Computed values

At the PBE0 level, monoclinic F₇LaZr (P2₁) shows a volume of 17.6 A^3/atom.
At the r²SCAN+DMFT at 600 K with a fixed double counting, paramagnetic level, trigonal Al₂C₂Mn₃Mo (P3m1) (double counting: fixed, bands: r2scan, kelvin: 600) shows a paramagnetic DMFT band gap of 0.0 eV, a largest long-lived local moment along one axis in paramagnetic DMFT of 1.56 μ_B and a largest equal-time local moment along one axis in DMFT of 2.39 μ_B.